{"compound": "monoclinic BaCaSnSb2", "space_group": "C2", "method": "v2-sregTM", "density of states within about 0.4 eV of the Fermi level [states/eV per atom]": 0.401}
{"compound": "InAlS3", "system": "Cl substituting for S (site 1 of 3) in a sheet, 1 in 24", "method": "HSE06 hybrid DFT", "computed widest gap near the Fermi level [eV]": 2.868, "computed gap between filled and empty levels [eV]": 0.000}